Crystal	Space group	Case	Functional	Remark	Isotropic ²⁹Si hyperfine coupling a [MHz]	Axial ²⁹Si hyperfine coupling b (A∥ = a + 2b) [MHz]
α-quartz SiO2	P3221	interstitial F, charge 0, spin 1/2, about C1 symmetry, nucleus: Si with 4 O at 1.59 to 1.62 Å, 3.63 Å from the atom with the most spin	r²SCAN on HSE06 geometries	the isotropic part lacks core polarization	-7.78	-1.65
4H-SiC	P63mc	In on Si's site, 4H polytype, charge 0, spin 1/2, on the hexagonal site of Si, about C1 symmetry, nucleus: Si with 4 C at 1.85 to 1.89 Å, 1.85 Å from the atom with the most spin	r²SCAN on HSE06 geometries	the isotropic part lacks core polarization	16.3	0.31
diamond cubic Si	-	Fe at a substitutional site, charge 0, spin 2, about Cs symmetry, nucleus: Si with 3 Si at 2.33 to 2.37 Å and 1 Fe at 2.39 Å, 2.39 Å from the atom with the most spin, mean of 2 alike	r²SCAN on HSE06 geometries	the isotropic part lacks core polarization	-2.89	-2.69
β-Si3N4	-	complex formed by a C atom occupying a N lattice site and a C atom occupying a Si lattice site, charge 0, spin 1/2, on the N site with 3 Si at a mean 1.73 Å, about Cs symmetry, nucleus: Si with 3 N at 1.72 to 1.75 Å and 1 C at 1.86 Å, 1.86 Å from the atom with the most spin	DFT-HSE06	the isotropic part lacks core polarization	41.1	-1.70
sinoite (Si2N2O)	-	H at an interstitial site, charge 0, spin 1/2, about Cs symmetry, nucleus: Si with 1 O at 1.62 Å and 3 N at 1.72 to 1.73 Å, 2.87 Å from the atom with the most spin, mean of 2 alike	DD-PBE0 on HSE06 geometries	this charge is never the stable one; the isotropic part lacks core polarization	-1.31	-0.53